H₂SO₃(aq), singlet, protonated at O ×2; ligand, in any protonation state: sulfite; ωB97M-V/SMD//B3LYP-D4 with no outer waters; highest occupied MO energy: -10.866 eV; E_LUMO (possibly a diffuse state): 1.041 eV; continuum solvation energy: -49.6 kJ mol⁻¹; electric dipole moment: 3.36 D
aqueous [MoCl₄(H₂O)₂]⁻ ion, octahedral, S = 3/2; ωB97M-V/SMD//B3LYP-D4 with no outer waters; highest occupied MO energy: -7.992 eV; E_LUMO (possibly a diffuse state): 0.544 eV; continuum solvation energy: -306.6 kJ mol⁻¹; dipole moment about the center of mass: 15.50 D
aqueous-phase [Ir(NH₃)₂(H₂O)₄]3+, octahedral structure, 2S + 1 = 1; ωB97M-V/SMD//B3LYP-D4 with no outer waters; highest occupied MO energy: -10.366 eV; E_LUMO (possibly a diffuse state): 0.301 eV; continuum solvation energy: -1932.4 kJ mol⁻¹; dipole moment about the center of mass: 3.75 D
aqueous species CeCl₂(H₂O)₇⁺, capped square antiprismatic, doublet; ωB97M-V/SMD//B3LYP-D4 with no outer waters; highest occupied MO energy: -9.194 eV; E_LUMO (possibly a diffuse state): 0.299 eV; continuum solvation energy: -372.6 kJ mol⁻¹; dipole moment about the center of mass: 5.85 D
aqueous [Ru(C2H4NO2)(H2O)4]²⁺, octahedral, doublet, ligand bound by 1 amine N and 1 carboxyl O; ligand, in any protonation state: glycinate; ωB97M-V/SMD//B3LYP-D4 with no outer waters; highest occupied MO energy: -9.983 eV; E_LUMO (possibly a diffuse state): -1.332 eV; continuum solvation energy: -1040.0 kJ mol⁻¹; dipole moment about the center of mass: 19.90 D
aqueous [PbF₄]²⁻ ion, singlet seesaw complex; ωB97M-V/SMD//B3LYP-D4 with no outer waters; highest occupied MO energy: -9.125 eV; E_LUMO (possibly a diffuse state): 1.220 eV; continuum solvation energy: -900.7 kJ mol⁻¹; dipole moment about the center of mass: 10.23 D
aqueous [WOF₅]⁻ ion, octahedral structure, 2S + 1 = 1; ωB97M-V/SMD//B3LYP-D4 with no outer waters; highest occupied MO energy: -12.393 eV; E_LUMO (possibly a diffuse state): -0.762 eV; continuum solvation energy: -200.2 kJ mol⁻¹; dipole moment about the center of mass: 1.68 D
[Ir(NH₃)₄(H₂O)₂]4+ (solvent: water), octahedral structure, 2S + 1 = 2; ωB97M-V/SMD//B3LYP-D4 with no outer waters; highest occupied MO energy: -12.733 eV; E_LUMO (possibly a diffuse state): -4.120 eV; continuum solvation energy: -3307.2 kJ mol⁻¹; dipole moment about the center of mass: 1.91 D
[Co(C₂H₄N₄)(H₂O)₅]²⁺ in aqueous solution, octahedral, quartet, ligand bound by 1 ring N, protonated at ring N; ligand, in any protonation state: 3-amino-1,2,4-triazole; ωB97M-V/SMD//B3LYP-D4 with no outer waters; highest occupied MO energy: -9.103 eV; E_LUMO (possibly a diffuse state): 0.383 eV; continuum solvation energy: -895.9 kJ mol⁻¹; dipole moment about the center of mass: 14.26 D
aqueous [Zn(NO3)(OH)(H2O)3], distorted octahedral, singlet, ligand bound by 2 O; ligand, in any protonation state: nitrate; ωB97M-V/SMD//B3LYP-D4 with no outer waters; highest occupied MO energy: -10.168 eV; E_LUMO (possibly a diffuse state): 0.545 eV; continuum solvation energy: -177.0 kJ mol⁻¹; electric dipole moment: 11.65 D
aqueous [FeF4(H2O)2]⁻, octahedral, sextet; ωB97M-V/SMD//B3LYP-D4 with no outer waters; highest occupied MO energy: -10.831 eV; E_LUMO (possibly a diffuse state): -0.142 eV; continuum solvation energy: -369.4 kJ mol⁻¹; dipole moment about the center of mass: 13.60 D
aqueous [MoO(OH)2(H2O)3]⁺, distorted octahedral, doublet; ωB97M-V/SMD//B3LYP-D4 with no outer waters; highest occupied MO energy: -9.475 eV; E_LUMO (possibly a diffuse state): -0.379 eV; continuum solvation energy: -407.6 kJ mol⁻¹; dipole moment about the center of mass: 12.99 D
aqueous [Ge(C₂H₄NO₂)(OH)₄]⁻ ion, octahedral, singlet, ligand bound by 1 amine N and 1 carboxyl O; ligand, in any protonation state: glycinate; ωB97M-V/SMD//B3LYP-D4 with no outer waters; highest occupied MO energy: -10.056 eV; E_LUMO (possibly a diffuse state): 0.786 eV; continuum solvation energy: -328.8 kJ mol⁻¹; dipole moment about the center of mass: 9.99 D
neutral complex [MoO(O₂)₂(H₂O)₂] in water, distorted pentagonal bipyramidal, singlet, ligand bound by 4 O; ligand, in any protonation state: peroxide; ωB97M-V/SMD//B3LYP-D4 with no outer waters; highest occupied MO energy: -9.797 eV; E_LUMO (possibly a diffuse state): -0.162 eV; continuum solvation energy: -163.7 kJ mol⁻¹; electric dipole moment: 12.69 D
aqueous-phase [SnCl(H₂O)₅]3+, octahedral structure, 2S + 1 = 1; ωB97M-V/SMD//B3LYP-D4 with no outer waters; highest occupied MO energy: -12.263 eV; E_LUMO (possibly a diffuse state): -1.224 eV; continuum solvation energy: -2066.4 kJ mol⁻¹; dipole moment about the center of mass: 17.06 D
aqueous-phase C₇H₆NO₄⁺, singlet, protonated at carboxyl O ×2 and ring N; ligand, in any protonation state: dipicolinate; ωB97M-V/SMD//B3LYP-D4 with no outer waters; highest occupied MO energy: -11.040 eV; E_LUMO (possibly a diffuse state): -1.176 eV; continuum solvation energy: -268.0 kJ mol⁻¹; dipole moment about the center of mass: 4.01 D
neutral complex [Cd(SO₄)(H₂O)₅] in water, octahedral, singlet, ligand bound by 1 sulfuryl O; ligand, in any protonation state: sulfate; ωB97M-V/SMD//B3LYP-D4 with no outer waters; highest occupied MO energy: -9.841 eV; E_LUMO (possibly a diffuse state): 0.380 eV; continuum solvation energy: -339.1 kJ mol⁻¹; electric dipole moment: 26.02 D
aqueous [MoO₃(C₆H₄O₂)]²⁻ ion, distorted trigonal bipyramidal, singlet, ligand bound by 2 phenolic O; ligand, in any protonation state: catecholate; ωB97M-V/SMD//B3LYP-D4 with no outer waters; highest occupied MO energy: -7.387 eV; E_LUMO (possibly a diffuse state): 1.021 eV; continuum solvation energy: -808.6 kJ mol⁻¹; dipole moment about the center of mass: 10.47 D
[In(NH₃)(OH)(H₂O)₄]²⁺ in aqueous solution, octahedral structure, 2S + 1 = 1; ωB97M-V/SMD//B3LYP-D4 with no outer waters; highest occupied MO energy: -10.887 eV; E_LUMO (possibly a diffuse state): -0.025 eV; continuum solvation energy: -971.5 kJ mol⁻¹; dipole moment about the center of mass: 9.27 D
neutral complex [TiO(C₂F₃O₂)(OH)(H₂O)₃] in water, distorted octahedral, singlet, ligand bound by 1 carboxyl O; ligand, in any protonation state: trifluoroacetate; ωB97M-V/SMD//B3LYP-D4 with no outer waters; highest occupied MO energy: -10.880 eV; E_LUMO (possibly a diffuse state): 0.572 eV; continuum solvation energy: -175.5 kJ mol⁻¹; electric dipole moment: 12.67 D
aqueous species Co(H₃SiO₄)(H₂O)₅⁺, octahedral, quartet, ligand bound by 1 O, protonated at O ×3; ligand, in any protonation state: silicate; ωB97M-V/SMD//B3LYP-D4 with no outer waters; highest occupied MO energy: -9.910 eV; E_LUMO (possibly a diffuse state): 0.399 eV; continuum solvation energy: -349.7 kJ mol⁻¹; dipole moment about the center of mass: 11.09 D
aqueous [WO₂(C₂O₄)(OH)(H₂O)]⁻ ion, distorted octahedral, singlet, ligand bound by 2 carboxyl O; ligand, in any protonation state: oxalate; ωB97M-V/SMD//B3LYP-D4 with no outer waters; highest occupied MO energy: -10.211 eV; E_LUMO (possibly a diffuse state): 0.418 eV; continuum solvation energy: -290.1 kJ mol⁻¹; dipole moment about the center of mass: 10.99 D
aqueous [CrOF₅]⁻ ion, octahedral structure, 2S + 1 = 1; ωB97M-V/SMD//B3LYP-D4 with no outer waters; highest occupied MO energy: -12.196 eV; E_LUMO (possibly a diffuse state): -3.706 eV; continuum solvation energy: -219.4 kJ mol⁻¹; dipole moment about the center of mass: 4.62 D
neutral complex [Al(C₆H₅O₇)(H₂O)₃] in water, octahedral, singlet, ligand bound by 1 alcohol O and 2 carboxyl O, protonated at carboxyl O; ligand, in any protonation state: citrate; ωB97M-V/SMD//B3LYP-D4 with no outer waters; highest occupied MO energy: -9.744 eV; E_LUMO (possibly a diffuse state): 0.502 eV; continuum solvation energy: -323.4 kJ mol⁻¹; electric dipole moment: 25.64 D
aqueous [HfF4(H2O)2], octahedral, singlet; ωB97M-V/SMD//B3LYP-D4 with no outer waters; highest occupied MO energy: -12.626 eV; E_LUMO (possibly a diffuse state): 0.622 eV; continuum solvation energy: -152.1 kJ mol⁻¹; electric dipole moment: 13.21 D
C₄H₁₃N₃(aq), singlet; ligand, in any protonation state: diethylenetriamine; ωB97M-V/SMD//B3LYP-D4 with no outer waters; highest occupied MO energy: -8.738 eV; E_LUMO (possibly a diffuse state): 1.395 eV; continuum solvation energy: -45.1 kJ mol⁻¹; electric dipole moment: 3.00 D
aqueous species Ni(H₂PO₄)(H₂O)₅⁺, octahedral, triplet, ligand bound by 1 phosphoryl O, protonated at phosphoryl O ×2; ligand, in any protonation state: phosphate; ωB97M-V/SMD//B3LYP-D4 with no outer waters; highest occupied MO energy: -10.653 eV; E_LUMO (possibly a diffuse state): 0.456 eV; continuum solvation energy: -363.1 kJ mol⁻¹; dipole moment about the center of mass: 13.05 D
neutral complex [Ga(OH)₃(H₂O)₂] in water, trigonal-bipyramidal geometry, singlet state; ωB97M-V/SMD//B3LYP-D4 with no outer waters; highest occupied MO energy: -10.585 eV; E_LUMO (possibly a diffuse state): 0.438 eV; continuum solvation energy: -165.1 kJ mol⁻¹; electric dipole moment: 2.86 D
aqueous species Ru(C₃H₂O₄)(H₂O)₄⁺, octahedral, doublet, ligand bound by 2 carboxyl O; ligand, in any protonation state: malonate; ωB97M-V/SMD//B3LYP-D4 with no outer waters; highest occupied MO energy: -9.666 eV; E_LUMO (possibly a diffuse state): -1.227 eV; continuum solvation energy: -530.4 kJ mol⁻¹; dipole moment about the center of mass: 25.05 D
[Ce(HO₂)₂(H₂O)₅]²⁺ in aqueous solution, distorted tricapped trigonal prismatic, singlet, ligand bound by 2 O and 2 OH, protonated at coordinated O ×2; ligand, in any protonation state: peroxide; ωB97M-V/SMD//B3LYP-D4 with no outer waters; highest occupied MO energy: -10.658 eV; E_LUMO (possibly a diffuse state): -1.607 eV; continuum solvation energy: -1018.0 kJ mol⁻¹; dipole moment about the center of mass: 16.43 D
aqueous [SnF₄]²⁻ ion, singlet seesaw complex; ωB97M-V/SMD//B3LYP-D4 with no outer waters; highest occupied MO energy: -8.218 eV; E_LUMO (possibly a diffuse state): 1.286 eV; continuum solvation energy: -878.1 kJ mol⁻¹; dipole moment about the center of mass: 6.13 D
[MoCl(H₂O)₅]²⁺ in aqueous solution, octahedral, S = 3/2; ωB97M-V/SMD//B3LYP-D4 with no outer waters; highest occupied MO energy: -9.167 eV; E_LUMO (possibly a diffuse state): 0.277 eV; continuum solvation energy: -1019.2 kJ mol⁻¹; dipole moment about the center of mass: 16.89 D